Simulation summary

Formula & Symmetry & Case & Method & Remark & Result & measured \\
\hline
Ge$_{2}$SiN$_{4}$ & Imma, orthorhombic & -2% biaxial strain in the (001) plane & DFT-PBE & - & directionally averaged hole effective mass (harmonic mean) 0.946 m₀; average of the two in-plane principal stresses (tension taken as positive) -9.177 GPa & - \\
HfN & Fm$\bar{3}$m, cubic & on the lattice of TiN & DFT (LDA) & - & mean density of states in a window of roughly ±0.2 eV centred on E$_{F}$ 0.239 states/eV per atom; Fermi-surface average of v$_{F}$ 13.05 10⁵ m/s & - \\
TiSnS2Se2 & - & sheet, on the lattice of HfSnS2Se2 & HSE03 & - & calculated lowest direct band-gap energy E$_{dir}$ 1.243 eV & - \\
zinc-blende SiGe & F-43m & -2% uniaxial strain along [111] & DFT-PBEsol & - & unit-cell edge length a 5.534 Å; D$_{calc}$ 3.949 g/cm^3; mean nearest-neighbour distance 2.379 Å; shortest center-to-vertex distance in the Si coordination polyhedron 2.379 Å; longest Si bond length in the first coordination shell 2.402 Å; mean ε$_{trans}$ 0.365 % & - \\
Sr$_{3}$Mn$_{2}$O$_{5}$F$_{2}$ & I4/mmm, tetragonal & - & DFT (r2SCAN) & - & net spin moment 0.00 Bohr magnetons per atom & - \\
SrCuMnF$_{7}$ & C2, monoclinic & - & PBE+U & - & calculated lowest unoccupied minus highest occupied band energy on the Brillouin-zone sampling grid (can exceed the band gap, 0 if smaller than 0.1 eV) 0.83 eV & - \\
3R-MoSSe & - & - & r2SCAN+rVV10 & - & volume 19.3 Å3/atom & - \\
cubic AlAs & - & +2.25% shear strain between [110] and [001] & DFT-PBE & - & calculated lowest direct band-gap energy E$_{dir}$ 1.649 eV & unstrained AlAs (F-43m): smallest direct gap = 3.0 eV (298 K) \\
Au$_{2}$AlSn & P$\bar{6}$m2, hexagonal & -1.5% uniaxial strain along [0001] & DFT-PBEsol & - & unit-cell edge length a 4.120 Å; cell length c 5.489 Å; D$_{calc}$ 11.11 g/cm^3; mean nearest-neighbour distance 2.695 Å; shortest center-to-vertex distance in the Sn coordination polyhedron 2.771 Å; longest Sn bond length in the first coordination shell 2.771 Å & - \\
Ba$_{2}$AlTaO$_{6}$ & P4/mmm, tetragonal & -2% biaxial strain in the (100) plane & DFT-PBEsol & - & volume 12.4 Å3/atom & - \\
In$_{3}$PAs$_{2}$ & I$\bar{4}$m2, tetragonal & - & DFT-PBEsol & without LO-TO splitting & highest-frequency Γ mode without LO–TO splitting 296 1/cm & - \\
WMo$_{2}$C$_{3}$ & P$\bar{6}$m2, hexagonal & -2% uniaxial strain along [1-100] & DFT (r2SCAN) & - & mean ε$_{trans}$ 0.436 % & - \\
fcc Cu & - & +1.6% uniaxial strain along [110] & GFN1-xTB (tight binding) & - & strain-induced change in total energy 0.317 meV/atom; σ (uniaxial, tension positive) 0.519 GPa & - \\
ZrCuPb & P6$_{3}$/mmc, hexagonal & +1.2% biaxial strain in the (0001) plane & PET-OMAD-S (machine-learned potential) & - & volume 19.2 Å3/atom & - \\
In$_{4}$NP$_{2}$Sb & P$\bar{4}$m2, tetragonal & - & DFT-PBEsol & doubtful: it includes the strain energy of another functional's geometry & heat of formation 0.02 eV/atom & - \\
ordered Mg$_{0.5}$Zn$_{0.5}$Sn$_{2}$O$_{5}$ & Amm2, orthorhombic & - & SevenNet-0 (machine-learned potential) & - & heat of formation -1.75 eV/atom & - \\